{"formula": "cuprite copper(I) oxide", "case": "complex formed by a substitutional Cl impurity at the O site and a substitutional Cl impurity at the O site, charge 0, atom: Cu with 1 O at 2.03 Å, 1 Cl at 2.22 Å and 4 Cu at 2.41 to 2.49 Å, part of the defect", "xc": "r2SCAN ΔSCF", "remark": "such values missed their lab check, which had only other elements", "core-level Cu 2p binding-energy shift (relative to the perfect crystal) [eV]": 0.10, "initial-state part of the Cu 2p shift (relative to the perfect crystal) [eV]": 0.07, "final-state (screening) part of the Cu 2p shift (relative to the perfect crystal) [eV]": 0.03}